Computed values

CHGNet 0.3.0 (machine-learned potential) gives a sheet of Ba3SnO4 (+1% uniaxial strain along a shortest lattice vector) (remark: doubtful: it relaxed to a cell whose proportions differ from the given one's by over 8%) a strain energy per atom of 0.401 meV atom⁻¹ and a uniaxial stress (tension positive) of 0.262 N/m.

EAM (force field) predicts that TiTaMo4 [Amm2] (+2.4% axial strain in the [001] direction) has a strain energy per atom of 7.507 meV atom⁻¹ and a uniaxial stress (tension positive) of 6.200 GPa.

LDA predicts that ScAl3N4 [Pm-3m] (+3% axial strain in the [110] direction) has a strain energy per atom of 11.76 meV atom⁻¹ and a uniaxial stress (tension positive) of 13.62 GPa.

PBE predicts that Cu4OS [P-43m] (+2% [111] uniaxial strain, lateral dimensions fixed) has a strain energy per atom of 0.608 meV atom⁻¹.

PET-OMat-S (machine-learned potential) predicts that a sheet of Ta3S5Te (+2% biaxial strain in its plane) has a strain energy per atom of 8.006 meV atom⁻¹ and an avg. in-plane σ_2D (tension > 0) of 1.801 N/m.

PW91 predicts that zinc-blende BP (biaxial ε_∥ = +2.4%, (001) plane) has a strain energy per atom of 14.58 meV atom⁻¹ and a mean in-plane stress (negative in compression) of 8.442 GPa.

PBEsol gives Si [C2/m] (+3.6% axial strain in the [100] direction) a strain energy per atom of 9.654 meV atom⁻¹ and a uniaxial stress (tension positive) of 4.230 GPa.

PET-OMat-S (machine-learned potential) predicts that Fe7Ni [P4/mmm] (+4.5% [110]/[001] shear strain) has a strain energy per atom of 7.329 meV atom⁻¹ and a shear stress of 4.543 GPa.

PET-MAD-S 1.6 (machine-learned potential) predicts that LaPd3Se4 [Pm-3n] (+1.5% biaxial strain in the (110) plane, other dimensions held) has a strain energy per atom of 6.391 meV atom⁻¹ and a mean in-plane stress (negative in compression) of 2.968 GPa.

PBE gives Si7Ge4Sn3 [Cm] (+3.6% biaxial strain in the (010) plane, other dimensions held) a strain energy per atom of 28.57 meV atom⁻¹ and a mean in-plane stress (negative in compression) of 4.879 GPa.

PET-OMat-S (machine-learned potential) predicts that MoAg [Cmmm] (biaxial ε_∥ = -2.4%, (100) plane) has a strain energy per atom of 0.919 meV atom⁻¹ and a mean in-plane stress (negative in compression) of -0.189 GPa.

PET-OMAD-S (machine-learned potential) gives Ti2W5 [Fmmm] (-1% axial strain in the [100] direction) a strain energy per atom of 1.035 meV atom⁻¹ and a uniaxial stress (tension positive) of -2.126 GPa.

PET-OMAD-S (machine-learned potential) gives Ag2CuSn [Pmm2] (biaxial ε_∥ = +0.8%, (001) plane) a strain energy per atom of 0.807 meV atom⁻¹ and a mean in-plane stress (negative in compression) of 0.855 GPa.

PET-OMAD-S (machine-learned potential) gives Ti2PbC [P6_3/mmc] (biaxial ε_∥ = -0.75%, (0001) plane) a strain energy per atom of 1.584 meV atom⁻¹ and a mean in-plane stress (negative in compression) of -2.220 GPa.

SevenNet-0 (machine-learned potential) gives Nb2MnCoSb2 [R3m] (-3% uniaxial strain along [11-20]) a strain energy per atom of 3.707 meV atom⁻¹ and a uniaxial stress (tension positive) of -2.036 GPa.

PBEsol predicts that CaPdF6 [R-3] (biaxial ε_∥ = -3%, (0001) plane) has a strain energy per atom of 3.304 meV atom⁻¹ and a mean in-plane stress (negative in compression) of -0.809 GPa.

MACE-MPA-0 (machine-learned potential) predicts that PdCuSn8 [C222] (+2.4% axial strain in the [100] direction) has a strain energy per atom of 1.921 meV atom⁻¹ and a uniaxial stress (tension positive) of 1.038 GPa.

PBEsol gives Ti2VTa2C5 [R-3m] (+0.75% biaxial strain in the (0001) plane) a strain energy per atom of 2.205 meV atom⁻¹ and a mean in-plane stress (negative in compression) of 4.581 GPa.

rigid-ion Morse (force field) predicts that Ba2TiSnO6 [Fm-3m] (biaxial ε_∥ = -2.4%, (001) plane) has a strain energy per atom of 12.69 meV atom⁻¹ and a mean in-plane stress (negative in compression) of -6.600 GPa.

PET-OMAD-S (machine-learned potential) predicts that TaNb3 [Fm-3m] (biaxial ε_∥ = +1%, (001) plane) has a strain energy per atom of 1.493 meV atom⁻¹ and a mean in-plane stress (negative in compression) of 1.373 GPa.

SevenNet-0+D3(BJ) (machine-learned potential) predicts that Sn2GeSiO8 [Pm] (biaxial ε_∥ = -1.5%, (001) plane) has a strain energy per atom of 4.103 meV atom⁻¹ and a mean in-plane stress (negative in compression) of -4.206 GPa.

revPBE gives CsNaF2 [R-3m] (biaxial ε_∥ = +1.5%, (0001) plane) a strain energy per atom of 1.228 meV atom⁻¹ and a mean in-plane stress (negative in compression) of 0.626 GPa.

PET-OMAD-S (machine-learned potential) gives NiGaZn2 [P4/mmm] (+1.5% biaxial strain in the (001) plane, other dimensions held) a strain energy per atom of 3.834 meV atom⁻¹ and a mean in-plane stress (negative in compression) of 2.793 GPa.

PBE gives zinc-blende SiGe [F-43m] (biaxial ε_∥ = -0.75%, (001) plane) a strain energy per atom of 1.143 meV atom⁻¹ and a mean in-plane stress (negative in compression) of -1.117 GPa.

MACE-MPA-0 (machine-learned potential) gives ullmannite NiSbS (+2.4% biaxial strain parallel to (001), zero out-of-plane strain) a strain energy per atom of 14.52 meV atom⁻¹ and a mean in-plane stress (negative in compression) of 5.023 GPa.

PET-MAD-S 1.6+D3(BJ) (machine-learned potential) gives In4Te2SeS [P3m1] (biaxial ε_∥ = +0.75%, (0001) plane) a strain energy per atom of 0.781 meV atom⁻¹ and a mean in-plane stress (negative in compression) of 0.529 GPa.

r2SCAN+D3(BJ) gives ZrGeTe4 [Cmc21] (-2.4% uniaxial strain along [001]) a strain energy per atom of 3.778 meV atom⁻¹ and a uniaxial stress (tension positive) of -1.685 GPa.

PBE+D3 gives SnSi3C4 [P-43m] (-1.2% uniaxial strain along [111]) a strain energy per atom of 2.336 meV atom⁻¹ and a uniaxial stress (tension positive) of -5.360 GPa.

PET-MAD-S 1.6 (machine-learned potential) predicts that Si3Ge2C3 [Cmm2] (biaxial ε_∥ = +1.5%, (001) plane) has a strain energy per atom of 5.241 meV atom⁻¹ and a mean in-plane stress (negative in compression) of 4.071 GPa.

PBEsol gives Ni3Cu3Al2 [P-4m2] (-1.5% biaxial strain parallel to (110), zero out-of-plane strain) (remark: doubtful) a strain energy per atom of 6.914 meV atom⁻¹.

rev-vdW-DF2 gives Sc2Ge2Te5 [P-3m1] (+4.5% biaxial strain parallel to (0001), zero out-of-plane strain) a strain energy per atom of 30.98 meV atom⁻¹ and a mean in-plane stress (negative in compression) of 3.504 GPa.

vdW-DF-cx gives In3GaSe3S [P3m1] (+2.4% biaxial strain parallel to (0001), zero out-of-plane strain) a strain energy per atom of 8.776 meV atom⁻¹ and a mean in-plane stress (negative in compression) of 1.963 GPa.